ωB97X-D3(BJ) predicts that the gas-phase ligand exchange Pt(CH3)3Cp + SiH3N(CH3)2 → Pt(N(CH3)2)(CH3)2Cp + SiH3CH3 has a Pt-N distance (new bond in the first product) of 2.03 Å, a Pt-N Mayer bond order (new bond in the first product) of 0.78, a Hirshfeld charge on the Pt in the first product of 0.54 e, a Si-C distance (new bond in the second product) of 1.87 Å, a Si-C Mayer bond order (new bond in the second product) of 1.10 and a Hirshfeld charge on the Si in the second product of 0.31 e.